First-principles data

crystal & symmetry & case & functional & remark & result \\
\hline
Y-Mn-Pt compound YMnPt$_6$ & P4/mmm, No. 123 & - & HSE12 & - & average DOS within approximately ±0.4 eV of the Fermi level 0.397 states/eV per atom; spin polarisation in the vicinity of the Fermi level -10.84 %; largest local spin magnetic moment μ$_{spin}$ 4.451 Bohr magnetons \\
Al$_6$Fe & Cmcm, no. 63 & Fe-site Sn, 1 out of 4 & WC & - & average DOS within approximately ±0.4 eV of the Fermi level 0.435 states/eV per atom \\
ordered Zr$_{0.5}$Ti$_{0.5}$Pd$_7$ & P4/mmm, no. 123 & neutral Ti antisite on the Pd site (site 3 of 5), 32-atom supercell & DFT (r2SCAN) & - & average DOS within approximately ±0.4 eV of the Fermi level 0.749 states/eV per atom \\
Bi$_4$ZnRh & P4/mmm, no. 123 & - & DFT-PBEsol & doubtful & average DOS within approximately ±0.4 eV of the Fermi level 0.379 states/eV per atom \\
MgZr4Cu & P4/mmm & neutral Cu vacancy, 24-atom cell & r2SCAN+SOC & - & average DOS within approximately ±0.4 eV of the Fermi level 0.774 states/eV per atom \\
ordered Hf$_{0.5}$Zr$_{0.5}$N & Pmmn, no. 59 & Hf-site Nb, 1 out of 8 & HSE12 & - & average DOS within approximately ±0.4 eV of the Fermi level 0.196 states/eV per atom \\
Pt$_2$RuTa & P4/mmm, no. 123 & - & hybrid DFT (HSE06) & - & average DOS within approximately ±0.4 eV of the Fermi level 0.441 states/eV per atom \\
Co$_2$CaB$_2$N & I4/mmm, no. 139 & - & HSEsol & - & average DOS within approximately ±0.4 eV of the Fermi level 0.235 states/eV per atom; spin polarisation in the vicinity of the Fermi level -17.16 %; largest local spin magnetic moment μ$_{spin}$ 1.091 Bohr magnetons \\
NiMo$_3$ & Pm$\bar{3}$n, no. 223 & neutral Ni monovacancy, 32-atom supercell & r2SCAN+SOC & - & average DOS within approximately ±0.4 eV of the Fermi level 1.033 states/eV per atom \\
Rh$_6$ScAs$_4$ & P$\bar{6}$m2, no. 187 & - & DFT (LDA) & - & average DOS within approximately ±0.4 eV of the Fermi level 0.551 states/eV per atom \\
Ta2Pd18In3Ga & I4/mmm & - & DFT-PBEsol & - & average DOS within approximately ±0.4 eV of the Fermi level 0.434 states/eV per atom; ΔH$_{mix}$ relative to TaPd$_9$Ga$_2$ (I4/mmm) and TaPd$_9$In$_2$ (I4/mmm) 5.461 meV atom⁻¹ \\
Ti$_3$SiCN & P$\bar{3}$m1, no. 164 & C-site O, 1 out of 8 & SG4 & - & average DOS within approximately ±0.4 eV of the Fermi level 0.373 states/eV per atom \\
Ni$_7$Sc$_3$B$_2$ & C2/m, no. 12 & neutral Ni monovacancy (12-fold site), 36-atom supercell & DFT-PBEsol & - & average DOS within approximately ±0.4 eV of the Fermi level 0.598 states/eV per atom \\
ScY$_3$Mg$_2$ & P4/mmm, no. 123 & neutral Y monovacancy (next to 8 Mg and 6 Y), 54-atom supercell & DFT-PBEsol & - & average DOS within approximately ±0.4 eV of the Fermi level 1.319 states/eV per atom \\
InAlTe3 & R3m & Sn substituting for Al, 1 in 7 & mBEEF & - & average DOS within approximately ±0.4 eV of the Fermi level 0.254 states/eV per atom \\
Sn$_3$TaS$_2$Se$_6$ & P3m1, no. 156 & neutral S monovacancy (next to 3 Ta), 36-atom supercell & rVV10 & - & average DOS within approximately ±0.4 eV of the Fermi level 0.259 states/eV per atom \\
Ca9Bi3N2 & P-3m1 & neutral Ca vacancy (13-fold site), 28-atom cell & r2SCAN+SOC & doubtful: the average over energy may be far from the value at the Fermi level itself, and can even change the other way & average DOS within approximately ±0.4 eV of the Fermi level 0.128 states/eV per atom \\
AuNi$_3$C & Pm$\bar{3}$m, no. 221 & neutral Ni antisite on the Au site, 35-atom supercell & DFT-PBEsol & - & average DOS within approximately ±0.4 eV of the Fermi level 0.957 states/eV per atom; spin polarisation in the vicinity of the Fermi level -10.11 %; M$_{tot}$ per cell 1.568 Bohr magnetons; largest local spin magnetic moment μ$_{spin}$ 0.686 Bohr magnetons \\
La2Ir4GeSi3 & P-4m2 & neutral Ir interstitial, 30-atom cell & DFT-PBEsol & - & average DOS within approximately ±0.4 eV of the Fermi level 0.438 states/eV per atom \\
Ta3S2 & I4/mmm & neutral O interstitial, 25-atom cell & DFT (LDA) & - & average DOS within approximately ±0.4 eV of the Fermi level 0.581 states/eV per atom \\
InCa$_5$Si$_2$ & Fmmm, no. 69 & neutral Ca monovacancy (14-fold site), 32-atom supercell & DFT (r2SCAN) & - & average DOS within approximately ±0.4 eV of the Fermi level 0.668 states/eV per atom \\
Au$_{10}$PdCu & C2/m, no. 12 & - & vdW-DF-cx & - & average DOS within approximately ±0.4 eV of the Fermi level 0.311 states/eV per atom \\
Zn$_3$Mo & Pm$\bar{3}$m, no. 221 & neutral Zn monovacancy, 32-atom supercell & hybrid DFT (HSE06) & - & average DOS within approximately ±0.4 eV of the Fermi level 0.203 states/eV per atom \\
FeSi & Pm-3m & Sb substituting for Fe, 1 in 16 & DFT (r2SCAN) & - & average DOS within approximately ±0.4 eV of the Fermi level 0.422 states/eV per atom; spin polarisation in the vicinity of the Fermi level 50.56 %; M$_{tot}$ per cell 2.925 Bohr magnetons; largest local spin magnetic moment μ$_{spin}$ 0.776 Bohr magnetons \\